DFT results

Formula	Symmetry	Theory	Remark	Result	lab value
Sr₂WO₅	Pna2₁	DFT-r2SCAN	-	static dielectric constant ε0 41	-
Sn₃S₂Cl₂	R3̄m	r²SCAN+rVV10	-	average volume per atom 26 Å3/atom	-
Nb₄CoAl	P4/mcc	DFT-r2SCAN	-	net magnetic moment μ 0.0 μB per atom	-
Ta₂O₃(SeO₄)₂	R3̄m	DFT-HSE06	-	calculated minimum direct energy gap 4.45 eV	-
LaY2Ni2	Cmmm	DFT-r2SCAN	-	mass per unit volume 6.12 g/cm3; formation energy with respect to competing phases 39 meV per atom; E_coh 4.56 eV per atom; electronic DOS g(EF) 0.85 per eV per atom	-
LiPdAgSb	F4̄3m	DFT-r2SCAN	-	enthalpy of formation -0.4 eV per atom	-
Ac2O3	P-3m1	DFT-r2SCAN	-	me* 0.34 mₑ	-
cesium hexabromobismuthate(III)	P4₂/m	r²SCAN+rVV10	without LO-TO splitting	highest phonon wavenumber at q = 0 (without LO–TO splitting) 160 cm^-1	-
K₂TiH₆	P6̄2m	DFT-r2SCAN	-	average volume per atom 11 Å3/atom	-
Na₃DyCl₆	P2₁/c	DFT-r2SCAN	-	electronic dielectric constant 2.70	-
LiAuS	Cmcm	r²SCAN, of the electrons alone	-	refractive index n 2.399	-
BN	P-6m2	r²SCAN+D4	-	mass per unit volume 2.32 g/cm3; formation energy with respect to competing phases -1247 meV per atom	BN (cubic (c-BN), F-43m): density = 3.49 g/cm³